Relaxed structures from a DFT study of these cases:
- the (10-11)[1-210] symmetric tilt grain boundary in hcp Ru; pulled along its normal at 0 K with the lateral lattice held, 28-site bicrystal 2.7 Å across at its narrowest with boundaries 14 Å apart
- a perfect crystal of hcp Ru; pulled normal to (10-11) at 0 K with the lateral lattice held and no shear, in its smallest cell

They can include metastable forms, forms that only their symmetry keeps from distorting, and reference structures, such as a clean host or a free molecule. Many lattices were held, and may come from another functional. Learned potentials proposed many of the starting structures, and made any amorphous part.

A periodic cell (28 Ru atoms), relaxed in r2SCAN with the lattice held, which leaves a tensile stress of 0.2 GPa along z:
28
Lattice="2.7082 0 0 -1.3541 4.8706 0 0 0 28.9044" pbc="T T T"
Ru 2.032 2.203 0.007
Ru 0.679 4.452 0.006
Ru 0.679 0.778 1.898
Ru 0.677 3.358 2.285
Ru 2.032 1.865 3.988
Ru -0.678 4.484 4.306
Ru 0.677 3 6.035
Ru 2.029 0.75 6.377
Ru -0.677 4.123 8.087
Ru 0.675 1.873 8.429
Ru 2.03 0.389 10.158
Ru -0.68 3.008 10.477
Ru 0.675 1.514 12.18
Ru 0.673 4.094 12.567
Ru 0.672 0.42 14.459
Ru -0.681 2.668 14.458
Ru 0.673 4.093 16.35
Ru 0.674 1.513 16.737
Ru -0.681 3.007 18.44
Ru 2.029 0.389 18.758
Ru 0.674 1.873 20.488
Ru -0.678 4.122 20.83
Ru 2.029 0.75 22.539
Ru 0.676 2.999 22.882
Ru -0.678 4.483 24.611
Ru 2.031 1.865 24.929
Ru 0.677 3.358 26.631
Ru 0.678 0.778 27.019

A periodic cell (28 Ru atoms), relaxed in r2SCAN with the lattice held, which leaves a tensile stress of 16.0 GPa along z:
28
Lattice="2.7082 0 0 -1.3541 4.8706 0 0 0 29.7715" pbc="T T T"
Ru 2.034 2.187 0.008
Ru 0.68 4.438 0.008
Ru 0.68 0.768 1.951
Ru 0.678 3.356 2.361
Ru 2.032 1.861 4.115
Ru -0.678 4.475 4.433
Ru 0.676 2.994 6.22
Ru 2.028 0.742 6.569
Ru -0.68 4.121 8.332
Ru 0.672 1.869 8.68
Ru 2.026 0.388 10.467
Ru -0.684 3.003 10.786
Ru 0.67 1.508 12.54
Ru 0.669 4.096 12.95
Ru 0.668 0.427 14.894
Ru -0.685 2.679 14.894
Ru 0.669 4.097 16.838
Ru 0.671 1.509 17.247
Ru -0.683 3.005 19.002
Ru 2.027 0.39 19.32
Ru 0.673 1.871 21.106
Ru -0.679 4.123 21.456
Ru 2.029 0.744 23.218
Ru 0.676 2.996 23.567
Ru -0.677 4.477 25.354
Ru 2.033 1.862 25.672
Ru 0.678 3.357 27.426
Ru 0.68 0.769 27.836

A periodic cell (28 Ru atoms), relaxed in r2SCAN with the lattice held, which leaves a tensile stress of 27.9 GPa along z:
28
Lattice="2.7082 0 0 -1.3541 4.8706 0 0 0 30.6387" pbc="T T T"
Ru 2.033 2.179 0.005
Ru 0.679 4.434 0.007
Ru 0.678 0.776 1.993
Ru 0.677 3.369 2.448
Ru 2.032 1.87 4.243
Ru -0.677 4.481 4.562
Ru 0.677 3 6.399
Ru 2.03 0.746 6.766
Ru -0.678 4.132 8.569
Ru 0.675 1.878 8.935
Ru 2.029 0.396 10.772
Ru -0.68 3.007 11.092
Ru 0.674 1.51 12.888
Ru 0.673 4.102 13.341
Ru 0.672 0.444 15.327
Ru -0.682 2.699 15.327
Ru 0.673 4.103 17.314
Ru 0.674 1.51 17.766
Ru -0.681 3.007 19.562
Ru 2.028 0.397 19.882
Ru 0.674 1.878 21.719
Ru -0.679 4.132 22.084
Ru 2.029 0.746 23.888
Ru 0.676 3 24.255
Ru -0.678 4.481 26.091
Ru 2.031 1.87 26.411
Ru 0.677 3.368 28.206
Ru 0.678 0.775 28.659

A periodic cell (28 Ru atoms), relaxed in r2SCAN with the lattice held, which leaves a tensile stress of 36.0 GPa along z:
28
Lattice="2.7082 0 0 -1.3541 4.8706 0 0 0 31.5058" pbc="T T T"
Ru 0.68 4.434 0.008
Ru 0.68 0.803 2.017
Ru 0.679 3.398 2.559
Ru 2.034 1.888 4.374
Ru -0.675 4.494 4.695
Ru 0.68 3.007 6.571
Ru 2.034 0.749 6.973
Ru -0.674 4.136 8.798
Ru 0.68 1.878 9.196
Ru 2.034 0.392 11.072
Ru -0.675 2.999 11.396
Ru 0.68 1.492 13.214
Ru 0.678 4.086 13.745
Ru 0.677 0.447 15.761
Ru -0.678 2.707 15.756
Ru 0.676 4.083 17.775
Ru 0.677 1.488 18.309
Ru -0.678 2.995 20.126
Ru 2.03 0.389 20.449
Ru 0.676 1.874 22.325
Ru -0.678 4.131 22.723
Ru 2.03 0.744 24.549
Ru 0.676 3.002 24.948
Ru -0.677 4.487 26.823
Ru 2.032 1.881 27.147
Ru 0.678 3.386 28.966
Ru 0.68 0.791 29.493
Ru 2.035 2.174 31.495

A periodic cell (28 Ru atoms), relaxed in r2SCAN with the lattice held, which leaves a tensile stress of 39.6 GPa along z:
28
Lattice="2.7082 0 0 -1.3541 4.8706 0 0 0 32.3729" pbc="T T T"
Ru 0.68 0.935 1.92
Ru 0.679 3.532 2.712
Ru 2.032 1.934 4.497
Ru -0.676 4.531 4.846
Ru 0.68 3.02 6.706
Ru 2.033 0.754 7.19
Ru -0.675 4.12 9.001
Ru 0.679 1.856 9.477
Ru 2.035 0.344 11.335
Ru -0.674 2.94 11.696
Ru 0.68 1.334 13.474
Ru 0.679 3.93 14.278
Ru 0.678 0.438 16.21
Ru -0.677 2.711 16.446
Ru 0.678 4.129 18.34
Ru 0.679 1.526 18.879
Ru -0.677 3.01 20.722
Ru 2.032 0.404 21.056
Ru 0.678 1.878 22.947
Ru -0.676 4.14 23.366
Ru 2.032 0.742 25.202
Ru 0.678 3.003 25.624
Ru -0.675 4.477 27.515
Ru 2.033 1.871 27.846
Ru 0.679 3.353 29.69
Ru 0.68 0.751 30.231
Ru 2.036 2.165 32.13
Ru 0.68 4.438 32.356

A periodic cell (28 Ru atoms), relaxed in r2SCAN with the lattice held, which leaves a tensile stress of 40.6 GPa along z:
28
Lattice="2.7082 0 0 -1.3541 4.8706 0 0 0 32.8065" pbc="T T T"
Ru 0.68 1.027 1.847
Ru 0.683 3.627 2.782
Ru 2.038 1.969 4.558
Ru -0.67 4.562 4.942
Ru 0.684 3.04 6.775
Ru 2.037 0.767 7.307
Ru -0.671 4.117 9.111
Ru 0.682 1.846 9.637
Ru 2.036 0.324 11.47
Ru -0.672 2.915 11.86
Ru 0.682 1.258 13.631
Ru 0.682 3.854 14.566
Ru 0.681 0.418 16.465
Ru -0.674 2.695 16.752
Ru 0.68 4.127 18.631
Ru 0.68 1.522 19.184
Ru -0.674 3.007 21.034
Ru 2.034 0.4 21.367
Ru 0.68 1.875 23.26
Ru -0.674 4.138 23.694
Ru 2.033 0.743 25.533
Ru 0.68 3.006 25.958
Ru -0.674 4.482 27.851
Ru 2.034 1.876 28.192
Ru 0.679 3.36 30.04
Ru 0.68 0.754 30.584
Ru 2.035 2.188 32.462
Ru 0.68 4.465 32.754

A periodic cell (28 Ru atoms), relaxed in PBEsol with the lattice held, which leaves a tensile stress of 0.2 GPa along z:
28
Lattice="2.6925 0 0 -1.3462 4.8424 0 0 0 28.737" pbc="T T T"
Ru 2.018 2.198 -0.002
Ru 0.672 4.434 -0.002
Ru 0.672 0.775 1.881
Ru 0.67 3.341 2.262
Ru 2.017 1.855 3.956
Ru -0.676 4.459 4.275
Ru 0.67 2.98 5.992
Ru 2.015 0.744 6.332
Ru -0.677 4.096 8.032
Ru 0.668 1.86 8.372
Ru 2.015 0.381 10.09
Ru -0.679 2.985 10.408
Ru 0.668 1.499 12.102
Ru 0.667 4.065 12.484
Ru 0.666 0.406 14.367
Ru -0.679 2.642 14.367
Ru 0.667 4.065 16.249
Ru 0.668 1.499 16.631
Ru -0.679 2.984 18.324
Ru 2.015 0.381 18.643
Ru 0.668 1.859 20.361
Ru -0.677 4.096 20.701
Ru 2.014 0.743 22.401
Ru 0.669 2.98 22.741
Ru -0.677 4.458 24.458
Ru 2.017 1.855 24.777
Ru 0.67 3.34 26.471
Ru 0.672 0.774 26.852

A periodic cell (28 Ru atoms), relaxed in PBEsol with the lattice held, which leaves a tensile stress of 16.7 GPa along z:
28
Lattice="2.6925 0 0 -1.3462 4.8424 0 0 0 29.5991" pbc="T T T"
Ru 2.01 2.19 -0.002
Ru 0.664 4.43 -0.001
Ru 0.664 0.773 1.934
Ru 0.662 3.348 2.336
Ru 2.009 1.86 4.081
Ru -0.684 4.46 4.4
Ru 0.662 2.983 6.175
Ru 2.007 0.743 6.521
Ru -0.684 4.1 8.275
Ru 0.661 1.861 8.622
Ru 2.007 0.384 10.397
Ru -0.687 2.983 10.715
Ru 0.66 1.496 12.461
Ru 0.659 4.07 12.863
Ru 0.659 0.414 14.798
Ru -0.687 2.654 14.798
Ru 0.659 4.07 16.733
Ru 0.66 1.496 17.135
Ru -0.687 2.983 18.881
Ru 2.007 0.384 19.2
Ru 0.661 1.861 20.974
Ru -0.685 4.1 21.321
Ru 2.007 0.742 23.075
Ru 0.662 2.982 23.422
Ru -0.684 4.459 25.196
Ru 2.009 1.86 25.515
Ru 0.662 3.347 27.261
Ru 0.664 0.773 27.662

A periodic cell (28 Ru atoms), relaxed in PBEsol with the lattice held, which leaves a tensile stress of 29.1 GPa along z:
28
Lattice="2.6925 0 0 -1.3462 4.8424 0 0 0 30.4612" pbc="T T T"
Ru 2.009 2.174 0.001
Ru 0.662 4.416 0.001
Ru 0.662 0.771 1.979
Ru 0.661 3.35 2.422
Ru 2.008 1.861 4.209
Ru -0.685 4.456 4.531
Ru 0.662 2.981 6.356
Ru 2.007 0.739 6.718
Ru -0.685 4.103 8.514
Ru 0.661 1.861 8.876
Ru 2.007 0.385 10.7
Ru -0.687 2.981 11.023
Ru 0.66 1.491 12.81
Ru 0.658 4.07 13.252
Ru 0.658 0.424 15.232
Ru -0.688 2.666 15.229
Ru 0.658 4.068 17.21
Ru 0.659 1.489 17.654
Ru -0.687 2.979 19.44
Ru 2.006 0.384 19.762
Ru 0.66 1.86 21.587
Ru -0.685 4.101 21.949
Ru 2.007 0.738 23.745
Ru 0.661 2.98 24.107
Ru -0.685 4.455 25.932
Ru 2.008 1.86 26.254
Ru 0.661 3.35 28.041
Ru 0.662 0.771 28.483

A periodic cell (28 Ru atoms), relaxed in PBEsol with the lattice held, which leaves a tensile stress of 37.8 GPa along z:
28
Lattice="2.6925 0 0 -1.3462 4.8424 0 0 0 31.3233" pbc="T T T"
Ru 2.009 2.161 0.001
Ru 0.661 0.78 2.006
Ru 0.659 3.36 2.517
Ru 2.006 1.866 4.331
Ru -0.687 4.457 4.659
Ru 0.66 2.979 6.521
Ru 2.006 0.733 6.914
Ru -0.687 4.101 8.737
Ru 0.659 1.856 9.129
Ru 2.006 0.377 10.991
Ru -0.687 2.967 11.321
Ru 0.659 1.469 13.134
Ru 0.658 4.05 13.646
Ru 0.658 0.423 15.656
Ru -0.688 2.669 15.658
Ru 0.659 4.051 17.667
Ru 0.659 1.47 18.178
Ru -0.687 2.966 19.991
Ru 2.006 0.376 20.321
Ru 0.659 1.855 22.183
Ru -0.687 4.1 22.574
Ru 2.005 0.732 24.397
Ru 0.659 2.978 24.79
Ru -0.687 4.457 26.653
Ru 2.006 1.867 26.98
Ru 0.659 3.363 28.794
Ru 0.661 0.782 29.308
Ru 0.661 4.408 31.317

A periodic cell (28 Ru atoms), relaxed in PBEsol with the lattice held, which leaves a tensile stress of 42.0 GPa along z:
28
Lattice="2.6925 0 0 -1.3462 4.8424 0 0 0 32.1855" pbc="T T T"
Ru 0.664 0.915 1.923
Ru 0.663 3.503 2.677
Ru 2.01 1.924 4.462
Ru -0.683 4.505 4.818
Ru 0.664 3.002 6.673
Ru 2.01 0.749 7.14
Ru -0.682 4.095 8.953
Ru 0.663 1.843 9.415
Ru 2.011 0.341 11.274
Ru -0.681 2.924 11.625
Ru 0.665 1.354 13.414
Ru 0.664 3.938 14.141
Ru 0.663 0.416 16.099
Ru -0.685 2.674 16.298
Ru 0.662 4.082 18.203
Ru 0.663 1.497 18.732
Ru -0.683 2.974 20.573
Ru 2.009 0.385 20.911
Ru 0.663 1.854 22.792
Ru -0.682 4.103 23.207
Ru 2.01 0.726 25.043
Ru 0.664 2.976 25.457
Ru -0.681 4.445 27.337
Ru 2.011 1.855 27.679
Ru 0.664 3.33 29.522
Ru 0.665 0.744 30.041
Ru 2.012 2.16 31.933
Ru 0.665 4.419 32.161

A periodic cell (28 Ru atoms), relaxed in PBEsol with the lattice held, which leaves a tensile stress of 42.4 GPa along z:
28
Lattice="2.6925 0 0 -1.3462 4.8424 0 0 0 32.401" pbc="T T T"
Ru 0.669 0.964 1.882
Ru 0.667 3.548 2.712
Ru 2.014 1.927 4.481
Ru -0.679 4.503 4.871
Ru 0.668 2.995 6.709
Ru 2.014 0.741 7.193
Ru -0.679 4.08 9.002
Ru 0.667 1.825 9.488
Ru 2.014 0.318 11.329
Ru -0.679 2.896 11.708
Ru 0.668 1.286 13.482
Ru 0.667 3.87 14.296
Ru 0.666 0.401 16.224
Ru -0.681 2.663 16.478
Ru 0.666 4.083 18.361
Ru 0.667 1.495 18.886
Ru -0.679 2.97 20.732
Ru 2.013 0.38 21.071
Ru 0.668 1.848 22.953
Ru -0.678 4.098 23.374
Ru 2.014 0.723 25.211
Ru 0.668 2.973 25.626
Ru -0.677 4.441 27.508
Ru 2.015 1.851 27.853
Ru 0.669 3.326 29.698
Ru 0.67 0.737 30.216
Ru 2.017 2.161 32.095
Ru 0.669 4.424 32.362

A periodic cell (28 Ru atoms), relaxed in RPBE with the lattice held, which leaves a tensile stress of 0.2 GPa along z:
28
Lattice="2.7352 0 0 -1.3676 4.9192 0 0 0 29.193" pbc="T T T"
Ru 2.048 2.226 0.002
Ru 0.681 4.497 0.003
Ru 0.68 0.783 1.913
Ru 0.678 3.39 2.305
Ru 2.047 1.88 4.025
Ru -0.689 4.525 4.347
Ru 0.679 3.024 6.092
Ru 2.045 0.753 6.438
Ru -0.689 4.158 8.165
Ru 0.678 1.887 8.51
Ru 2.046 0.386 10.256
Ru -0.691 3.03 10.578
Ru 0.678 1.521 12.297
Ru 0.677 4.129 12.689
Ru 0.677 0.415 14.599
Ru -0.69 2.686 14.6
Ru 0.677 4.129 16.51
Ru 0.678 1.522 16.901
Ru -0.691 3.031 18.621
Ru 2.046 0.386 18.943
Ru 0.678 1.887 20.688
Ru -0.689 4.159 21.034
Ru 2.045 0.753 22.761
Ru 0.679 3.025 23.107
Ru -0.689 4.526 24.852
Ru 2.048 1.881 25.174
Ru 0.679 3.391 26.894
Ru 0.68 0.783 27.285

A periodic cell (28 Ru atoms), relaxed in RPBE with the lattice held, which leaves a tensile stress of 14.2 GPa along z:
28
Lattice="2.7352 0 0 -1.3676 4.9192 0 0 0 30.0688" pbc="T T T"
Ru 2.048 2.209 0.001
Ru 0.68 4.484 0.002
Ru 0.68 0.774 1.965
Ru 0.678 3.39 2.379
Ru 2.046 1.879 4.15
Ru -0.69 4.519 4.473
Ru 0.678 3.022 6.276
Ru 2.045 0.748 6.629
Ru -0.69 4.161 8.408
Ru 0.677 1.886 8.761
Ru 2.044 0.389 10.564
Ru -0.692 3.03 10.887
Ru 0.676 1.519 12.658
Ru 0.675 4.135 13.073
Ru 0.675 0.425 15.036
Ru -0.693 2.7 15.037
Ru 0.675 4.135 16.999
Ru 0.677 1.519 17.413
Ru -0.692 3.03 19.185
Ru 2.045 0.39 19.508
Ru 0.677 1.887 21.31
Ru -0.69 4.161 21.663
Ru 2.045 0.749 23.443
Ru 0.678 3.023 23.796
Ru -0.69 4.52 25.599
Ru 2.047 1.879 25.922
Ru 0.678 3.39 27.693
Ru 0.68 0.774 28.107

A periodic cell (28 Ru atoms), relaxed in RPBE with the lattice held, which leaves a tensile stress of 24.7 GPa along z:
28
Lattice="2.7352 0 0 -1.3676 4.9192 0 0 0 30.9446" pbc="T T T"
Ru 2.053 2.192 -0.001
Ru 0.684 0.769 2.002
Ru 0.682 3.39 2.459
Ru 2.05 1.877 4.271
Ru -0.686 4.513 4.596
Ru 0.682 3.016 6.449
Ru 2.049 0.739 6.82
Ru -0.687 4.156 8.641
Ru 0.68 1.879 9.012
Ru 2.048 0.381 10.865
Ru -0.688 3.018 11.19
Ru 0.68 1.503 13.001
Ru 0.679 4.125 13.461
Ru 0.677 0.427 15.466
Ru -0.692 2.704 15.471
Ru 0.678 4.127 17.474
Ru 0.679 1.506 17.931
Ru -0.689 3.02 19.743
Ru 2.048 0.383 20.069
Ru 0.68 1.881 21.922
Ru -0.687 4.158 22.292
Ru 2.048 0.741 24.113
Ru 0.681 3.018 24.485
Ru -0.686 4.516 26.339
Ru 2.05 1.879 26.662
Ru 0.682 3.394 28.473
Ru 0.684 0.772 28.934
Ru 0.685 4.47 30.939

A periodic cell (28 Ru atoms), relaxed in RPBE with the lattice held, which leaves a tensile stress of 31.8 GPa along z:
28
Lattice="2.7352 0 0 -1.3676 4.9192 0 0 0 31.8204" pbc="T T T"
Ru 2.048 2.182 0.012
Ru 0.68 0.78 2.033
Ru 0.679 3.402 2.565
Ru 2.047 1.881 4.402
Ru -0.689 4.512 4.735
Ru 0.679 3.012 6.625
Ru 2.047 0.731 7.026
Ru -0.689 4.153 8.871
Ru 0.678 1.873 9.277
Ru 2.046 0.373 11.168
Ru -0.69 3.004 11.495
Ru 0.679 1.481 13.328
Ru 0.678 4.106 13.874
Ru 0.677 0.433 15.903
Ru -0.692 2.716 15.924
Ru 0.678 4.119 17.944
Ru 0.679 1.496 18.475
Ru -0.69 3.015 20.312
Ru 2.047 0.384 20.644
Ru 0.678 1.884 22.535
Ru -0.689 4.164 22.937
Ru 2.047 0.743 24.781
Ru 0.679 3.023 25.187
Ru -0.689 4.524 27.078
Ru 2.047 1.892 27.405
Ru 0.679 3.414 29.239
Ru 0.68 0.79 29.784
Ru 0.68 4.465 31.814

A periodic cell (28 Ru atoms), relaxed in RPBE with the lattice held, which leaves a tensile stress of 34.9 GPa along z:
28
Lattice="2.7352 0 0 -1.3676 4.9192 0 0 0 32.6962" pbc="T T T"
Ru 2.046 2.164 0.228
Ru 0.677 0.709 2.126
Ru 0.676 3.334 2.651
Ru 2.044 1.82 4.506
Ru -0.691 4.449 4.877
Ru 0.676 2.946 6.775
Ru 2.044 0.659 7.181
Ru -0.693 4.08 9.028
Ru 0.675 1.795 9.525
Ru 2.043 0.278 11.41
Ru -0.692 2.904 11.737
Ru 0.676 1.318 13.554
Ru 0.676 3.966 14.361
Ru 0.676 0.447 16.312
Ru -0.692 2.746 16.585
Ru 0.677 4.203 18.48
Ru 0.677 1.576 19.006
Ru -0.691 3.09 20.861
Ru 2.045 0.461 21.231
Ru 0.677 1.963 23.13
Ru -0.69 4.251 23.535
Ru 2.046 0.83 25.381
Ru 0.678 3.116 25.881
Ru -0.69 4.633 27.767
Ru 2.046 2.006 28.086
Ru 0.677 3.585 29.908
Ru 0.677 0.936 30.702
Ru 0.678 4.464 32.659

A periodic cell (28 Ru atoms), relaxed in RPBE with the lattice held, which leaves a tensile stress of 35.8 GPa along z:
28
Lattice="2.7352 0 0 -1.3676 4.9192 0 0 0 33.1341" pbc="T T T"
Ru 2.048 2.164 0.311
Ru 0.679 0.692 2.188
Ru 0.678 3.32 2.711
Ru 2.046 1.803 4.569
Ru -0.689 4.432 4.962
Ru 0.678 2.93 6.86
Ru 2.045 0.641 7.264
Ru -0.691 4.055 9.112
Ru 0.677 1.767 9.655
Ru 2.045 0.24 11.522
Ru -0.69 2.863 11.861
Ru 0.677 1.24 13.688
Ru 0.677 3.906 14.626
Ru 0.677 0.442 16.541
Ru -0.691 2.747 16.881
Ru 0.678 4.22 18.76
Ru 0.678 1.592 19.285
Ru -0.689 3.109 21.141
Ru 2.046 0.48 21.534
Ru 0.679 1.984 23.434
Ru -0.688 4.272 23.835
Ru 2.048 0.857 25.684
Ru 0.68 3.146 26.226
Ru -0.687 4.673 28.095
Ru 2.048 2.049 28.43
Ru 0.68 3.666 30.258
Ru 0.68 1 31.187
Ru 0.679 4.469 33.106

A periodic cell (2 Ru atoms), relaxed in r2SCAN with the lattice held, which leaves a tensile stress of 0.2 GPa along z:
2
Lattice="1.3541 1.1293 2.0555 -1.3541 1.1293 2.0555 0 -3.7412 2.0555" pbc="T T T"
Ru 0 -2.054 2.911
Ru 0 0.571 3.256

A periodic cell (2 Ru atoms), relaxed in r2SCAN with the lattice held, which leaves a tensile stress of 16.3 GPa along z:
2
Lattice="1.3541 1.1293 2.1172 -1.3541 1.1293 2.1172 0 -3.7412 2.1172" pbc="T T T"
Ru 0 -2.052 3
Ru 0 0.57 3.352

A periodic cell (2 Ru atoms), relaxed in r2SCAN with the lattice held, which leaves a tensile stress of 28.6 GPa along z:
2
Lattice="1.3541 1.1293 2.1789 -1.3541 1.1293 2.1789 0 -3.7412 2.1789" pbc="T T T"
Ru 0 -2.05 3.085
Ru 0 0.568 3.451

A periodic cell (2 Ru atoms), relaxed in r2SCAN with the lattice held, which leaves a tensile stress of 37.2 GPa along z:
2
Lattice="1.3541 1.1293 2.2405 -1.3541 1.1293 2.2405 0 -3.7412 2.2405" pbc="T T T"
Ru 0 -2.048 3.166
Ru 0 0.566 3.555

A periodic cell (2 Ru atoms), relaxed in r2SCAN with the lattice held, which leaves a tensile stress of 43.1 GPa along z:
2
Lattice="1.3541 1.1293 2.3022 -1.3541 1.1293 2.3022 0 -3.7412 2.3022" pbc="T T T"
Ru 0 -2.046 3.241
Ru 0 0.563 3.665

A periodic cell (2 Ru atoms), relaxed in r2SCAN with the lattice held, which leaves a tensile stress of 46.5 GPa along z:
2
Lattice="1.3541 1.1293 2.3638 -1.3541 1.1293 2.3638 0 -3.7412 2.3638" pbc="T T T"
Ru 0 -2.043 3.309
Ru 0 0.56 3.783

A periodic cell (2 Ru atoms), relaxed in r2SCAN with the lattice held, which leaves a tensile stress of 47.1 GPa along z:
2
Lattice="1.3541 1.1293 2.4872 -1.3541 1.1293 2.4872 0 -3.7412 2.4872" pbc="T T T"
Ru 0 -2.032 3.425
Ru 0 0.55 4.036

A periodic cell (2 Ru atoms), relaxed in r2SCAN with the lattice held, which leaves a tensile stress of 45.3 GPa along z:
2
Lattice="1.3541 1.1293 2.5488 -1.3541 1.1293 2.5488 0 -3.7412 2.5488" pbc="T T T"
Ru 0 -2.02 3.48
Ru 0 0.537 4.167
